First-principles data

Calculations on Li₂ErYSe₄ (P2/m, monoclinic) with r²SCAN yield a splitting of the top two valence bands of 0.03 eV.
Calculations on CsLaPdO3 (C2/m) with r²SCAN yield a splitting of the top two valence bands of 0.09 eV.
With r2SCAN+rVV10, we obtain for C₄H₁₃GaN₂ (P1̄, triclinic) a splitting of the top two valence bands of 0.14 eV.
With r²SCAN, we obtain for Na₃In₃GeO₈ (R3̄m, rhombohedral) a splitting of the top two valence bands of 0.01 eV.
Calculations on C₁₅H₁₁FN₂O₃S (P1̄, triclinic) with r2SCAN+rVV10 yield a splitting of the top two valence bands of 0.01 eV.
With r²SCAN, we obtain for K₂HgF₄ (Fdd2, orthorhombic) a splitting of the top two valence bands of 0.00 eV.
With r2SCAN+rVV10, we obtain for K₃NaZr₂Te₆ (C2/m, monoclinic) a splitting of the top two valence bands of 0.01 eV.
With r2SCAN+rVV10, we obtain for tetragonal BaSnF₄ a splitting of the top two valence bands of 0.19 eV.
Calculations on C₄H₁₀N₂O (P2₁/c, monoclinic) with r2SCAN+rVV10 yield a splitting of the top two valence bands of 0.00 eV.
With r²SCAN, we obtain for YCd₃P₃ (P6₃/mmc, hexagonal) a splitting of the top two valence bands of 0.00 eV.
With r2SCAN+rVV10, we obtain for Cs₄Rb₃KH₈ (R3̄m, rhombohedral) a splitting of the top two valence bands of 0.05 eV.
With r²SCAN, we obtain for NaBS4O14 (P21/c) a splitting of the top two valence bands of 0.00 eV.
With r²SCAN, we obtain for BaZnAsH (P3m1, trigonal) a splitting of the top two valence bands of 0.00 eV.
With r2SCAN+rVV10, we obtain for C14H17NO (P-1) a splitting of the top two valence bands of 0.06 eV.
Calculations on FrInH4 (I41/amd) with r²SCAN yield a splitting of the top two valence bands of 0.27 eV.
Calculations on LaAlTe₃ (C2/m, monoclinic) with r2SCAN+rVV10 yield a splitting of the top two valence bands of 0.61 eV.
With r2SCAN+rVV10, we obtain for Sr2GaAsTe5 (Cmc21) a splitting of the top two valence bands of 0.36 eV.
With r²SCAN, we obtain for Cs₂Au₂Hg (C2/c, monoclinic) a splitting of the top two valence bands of 1.98 eV.
With r²SCAN, we obtain for Na2Cd3Si3O10 (C2/c) a splitting of the top two valence bands of 0.00 eV.
With r2SCAN+rVV10, we obtain for CaPa₂S₆ (P3̄1m, trigonal) a splitting of the top two valence bands of 0.00 eV.
With r2SCAN+rVV10, we obtain for MgCl2·6H2O (C2/m) a splitting of the top two valence bands of 0.18 eV.
With r²SCAN, we obtain for Ba₂BiSbO₆ (R3̄, rhombohedral) a splitting of the top two valence bands of 1.08 eV.
With r²SCAN, we obtain for LuY3O6 (C2) a splitting of the top two valence bands of 0.00 eV.
Calculations on YNbRh₂Sb₂ (Pmn2₁, orthorhombic) with r²SCAN yield a splitting of the top two valence bands of 0.10 eV.
With r²SCAN, we obtain for Ac(OH)₃ (P6₃/m, hexagonal) a splitting of the top two valence bands of 0.47 eV.
Calculations on BaHgCdBr₆ (P312, trigonal) with r2SCAN+rVV10 yield a splitting of the top two valence bands of 0.00 eV.
Calculations on Cs₂AgGaF₆ (Fm3̄m, cubic) with r²SCAN yield a splitting of the top two valence bands of 0.00 eV.
With r²SCAN, we obtain for K₂PbTeO₆ (R3, rhombohedral) a splitting of the top two valence bands of 0.00 eV.
Calculations on K2HgGeCl6 (R3) with r2SCAN+rVV10 yield a splitting of the top two valence bands of 1.55 eV.
With r2SCAN+rVV10, we obtain for HgCdTe₂ (R3m, rhombohedral) a splitting of the top two valence bands of 0.00 eV.
Calculations on Ca₂(BO₃)(OH)·H₂O (P1, triclinic) with r²SCAN yield a splitting of the top two valence bands of 0.64 eV.
With r2SCAN+rVV10, we obtain for C₁₃H₁₆N₄O₇ (P1̄, triclinic) a splitting of the top two valence bands of 0.27 eV.